| formula | system | functional | remark | smallest-magnitude principal value of the ¹¹B hyperfine tensor [MHz] | boron-11 HFC principal value (second largest in magnitude) [MHz] | ¹¹B principal hyperfine component Azz (largest in magnitude) [MHz] | part of the ¹¹B hyperfine constant a_iso due to core-electron spin polarization [MHz] |
|---|---|---|---|---|---|---|---|
| cubic BN | Si_B-Vac_B pair, charge 0, spin 1, about Cs symmetry, nucleus: B with 4 N at 1.52 to 1.59 Å, 3.06 Å from the atom with the most spin, mean of 2 alike | HSE | in a test radical the isotropic part was over 25% off the all-electron value | -3.48 | -6.85 | -7.71 | 0.47 |